Calculated properties

formula & space group & functional & energy of formation [eV per atom] \\
\hline
monoclinic ordered Hf0.25Ti0.75Si & Pm, #6 & PET-OMAD-S (machine-learned potential) & -0.85 \\
tetragonal B12PbSn & P4/mmm, #123 & PET-MAD-S 1.6 (machine-learned potential) & 0.14 \\